Calculated properties

α-cristobalite SiO2(101) with 2.4 OSiMe3 and 2.4 OH per nm², O atom (in a molecule with no bond to the surface; bonded to C and Si; one of 3 alike) of intact adsorbed (3-aminopropyl)triethoxysilane, coverage 0.61 per nm² | r2SCAN+rVV10 (remark: one of several forms of this termination) | r(O-C) 1.43 Å | r(O-Si) 1.64 Å | z coordinate relative to the highest non-hydrogen atom of the slab without adsorbate 2.3 Å
fluorinated anatase TiO$_2$ (101), terminal F density 5.2 nm⁻², bridging F density 5.2 nm⁻², O atom (bonded to C, and to Ti of the surface) of intact adsorbed HCOOH, adsorbate coverage of 0.86 per nm² | r2SCAN+rVV10 | r(O-C) 1.23 Å | r(O_ads–Ti_surf) 2.19 Å | z coordinate relative to the highest non-hydrogen atom of the slab without adsorbate -0.3 Å
diamond (carbon), B–O complex (B$_{C}$–O$_{C}$), C1 geometry, q = -2 | HSE06 at r2SCAN's lattice | length of the defect's O-C bond 1.339 Å | length of the defect's B-O bond 1.441 Å
clean Si$_{0.5}$Ge$_{0.5}$(100)-p(2×2) with buckled dimers, O atom (in CO; bonded to C) of reacted Mo(CO)6 (split into C5MoO5 (on Ge and Si) and CO (on Si)), adsorbate coverage of 0.82 per nm² | r2SCAN+rVV10 (remark: one random arrangement of the alloy; other products may be lower) | r(O-C) 1.14 Å | z coordinate relative to the highest non-hydrogen atom of the slab without adsorbate 1.7 Å
hydroxylated m-ZrO$_2$(001) at a bridging OH coverage of 7.5 nm⁻², O atom (in C5H7O2; bonded to C, and to Zr of the surface) of reacted acetylacetone (enol) (split into C5H7O2 (on Zr) and H (on O)), adsorbate coverage of 0.93 per nm² | r2SCAN+rVV10 (remark: other products may be lower) | r(O-C) 1.28 Å | r(O_ads–Zr_surf) 2.13 Å | z coordinate relative to the highest non-hydrogen atom of the slab without adsorbate 0.9 Å
(10$\bar{1}$0) face of beta-Si$_3$N$_4$ bearing 4.5 NH$_2$ and 4.5 NH species per square nanometre, O atom (in C5H7O2, which has no bond to the surface; bonded to C; accepting 3 H bonds from N; one of 2 alike) of reacted acetylacetone (enol) (split into C5H7O2 (with no bond to the surface) and H (on N)), adsorbate coverage of 0.76 per nm² | r2SCAN+rVV10 (remark: other products may be lower) | r(O-C) 1.25 Å | closest H···acceptor contact distance in hydrogen bonds received from N–H groups 2.03 Å | z coordinate relative to the highest non-hydrogen atom of the slab without adsorbate 0.3 Å
bare TiN(100), O atom (in C3H7O; bonded to C, and to Ti of the surface) of the adsorbed product of the step Ti(OiPr)4 → Ti(OiPr)3* + OiPr*, coverage 0.86 per nm² | r2SCAN+rVV10 (remark: not fully relaxed in its magnetic state; the product may have lower forms) | r(O-C) 1.39 Å | r(O_ads–Ti_surf) 1.90 Å | z coordinate relative to the highest non-hydrogen atom of the slab without adsorbate 2.0 Å
amorphous Ta2O5 with 4.7 OH per nm², O atom (in C3H7AlO; bonded to C and Al) of the adsorbed product of the step O-H* + O-AlMe(OiPr)* → (O)2Al(OiPr)* + CH4 (earlier: AlMe2(OiPr) monomer binds at O-H and loses Me as CH4), coverage 0.79 per nm² | r2SCAN+rVV10 (remark: one small patch, and a learned potential made the glass; the surface is metastable, as it has a lower form; the product may have lower forms) | r(O-C) 1.41 Å | r(O-Al) 1.68 Å | z coordinate relative to the highest non-hydrogen atom of the slab without adsorbate 0.5 Å